compound; functional; remark; energy of dissociation at 0 K [eV]
the gas-phase dissociation CH2Br⁻ → CH2 + Br⁻; ωB97M-V//ωB97X-D3(BJ); not checked against measurements; 1.02